Al3 Fe1 Ru2 in P4/mmm / r²SCAN / intraband plasma frequency 3.76 eV / square root of the mean-square Fermi velocity 4.65 ×10⁵ m/s / product of electrical resistivity ρ and carrier mean free path λ 18.0 ×10⁻¹⁶ Ω m² / smallest principal plasma frequency 3.49 eV / maximum Drude plasma frequency 3.89 eV / ρλ along the most favorable axis 16.3 ×10⁻¹⁶ Ω m²